First-principles data

r2SCAN+rVV10 gives the band of the Si-O stretch of OH bonded to Si (the lower in wavenumber of 2 such; one mode per cell) at the reacting site after the step Mg-O-H* + Hf(NMe2)4 → Mg-O-Hf(NMe2)3* + HNMe2 (earlier: MgCp2 binds at O-H and loses Cp as CpH, then H2O replaces the grafted group's Cp with OH, releasing CpH) on hydroxylated α-cristobalite SiO$_{2}$(101) (single silanols, 4.9 OH/nm²) (cell covering 1.6 square nanometres) (remark: such values missed their lab check in r2SCAN+rVV10; the product may have lower forms) a harmonic wavenumber of 916 cm-1 and a harmonic wavenumber with D in place of H of 920 cm-1.